Q: What does PBEsol give for InGaSe₃ in P6₃/mmc?
A: The volume is 24.5 Å3/atom.

Task: estimate the PBE+D3(BJ) result for As₂P₅I₃ in Cm.
Answer: volume 26.0 Å3/atom

Task: estimate the PET-MAD-S 1.6 (machine-learned potential) result for HfNbAlC in P-3m1 (+1.5% uniaxial strain along [0001]).
Answer: volume 15.5 Å3/atom

Task: estimate the GFN1-xTB (tight binding) result for Si₄CGe₃ in Pm (ε_[001] = +2.4%, uniaxial).
Answer: volume 20.4 Å3/atom